Simulation summary

Task: estimate the r2SCAN+rVV10 result for the etch step (*N)2(*NH)Si(CH3) + HF(g) + H2O(g) → (*N)2SiF(CH3)···*NH2 + H2O(g) (HF adding across the Si-N back bond (to *NH), with H2O as the proton's relay) on β-Si3N4(0001) with 6.0 NH2 and 6.0 NH per nm² (1.50 nm² cell) (remark: a proton is already shared or passed in the adsorbed state).
Answer: ZPE correction to the activation energy from the adsorbed state 0.04 eV and ΔZPE for co-adsorption of both molecules prior to reaction 0.18 eV

Q: What does r2SCAN+rVV10 give for the reaction O-GaMe2* + iPrOH → O-GaMe(OiPr)* + CH4 (co-reactant's ligand exchange; following O-H* + GaMe3 → O-GaMe2* + CH4; the grafted Ga is bonded to one O and one OH of the surface) on α-cristobalite SiO2(101) with 4.9 single silanols per nm² (1.63 nm² cell)?
A: The zero-point energy correction to the activation barrier from the adsorbed state is -0.19 eV, the zero-point energy correction to the transition-state energy relative to the separated reactants is -0.16 eV, the zero-point vibrational energy (ZPVE) correction to the adsorption energy prior to reaction is 0.03 eV and the reaction zero-point energy change ΔZPE (infinitely separated reactants to infinitely separated products) is -0.05 eV.